Simulation summary

Compound, Space group, Method, Result
GdScGe, I4/mmm, r2SCAN meta-GGA, "ε″ (interband, 0.5 eV) 18; ε″ (interband, 0.75 eV) 16; ε″ (interband, 1 eV) 14; ε″ (interband, 1.25 eV) 13; ε″ (interband, 1.5 eV) 15; ε″ (interband, 2 eV) 21"
tetragonal Dy5Ni2Sb, I4/mcm, r2SCAN meta-GGA, bulk elastic modulus 69 GPa
cubic CoCr4CuS8, F-43m, r2SCAN meta-GGA, perceptual lightness L* 62; a* -5; CIE b* -7; chroma C* 9
monoclinic PRuSb, P21/c, r2SCAN meta-GGA, wavelength of the dip in R(λ) 700 nm; R_min at the reflectivity dip 37 %
La2Bi4O9, C2, r2SCAN meta-GGA, electron effective mass m* 1.40 m0
trigonal As2K2O8Sn, P-3, r2SCAN meta-GGA, V_zz at the As nucleus -6.17 ×10²¹ V/m²; asymmetry parameter of the electric field gradient at As 0.00; magnitude of C_Q(As) 46.4 MHz; highest As NQR frequency 23.2 MHz
wurtzite beryllium selenide, P63mc, r2SCAN meta-GGA, "K/μ 1.41; longitudinal sound velocity 6.03 km s⁻¹; S-wave velocity V_S 3.64 km s⁻¹; mean sound speed 4.02 km s⁻¹; Debye characteristic temperature 464 K; κ_L,min 1.1 W/(m·K)"
orthorhombic BaIrO6Tl2, Pmn21, r2SCAN meta-GGA, mean atoms-in-molecules (AIM) charge on Tl 1.32 e; mean atoms-in-molecules (AIM) charge on Ba 1.60 e; mean atoms-in-molecules (AIM) charge on Ir 2.03 e; mean atoms-in-molecules (AIM) charge on O -1.05 e